Calculated properties

According to RPBE on rescaled r2SCAN geometries, a self-supporting film (orientation (010), thickness 1.17 nm) of NiSi (Pnma, #62) (7 atomic layers, with 3.5 Cl atoms/nm² adsorbed in an ordered layer on the top face) (remark: not checked against measurements) has an adsorption energy per Cl atom (against ½ Cl2, negative if bound, without zero-point energy) of -1.92 eV.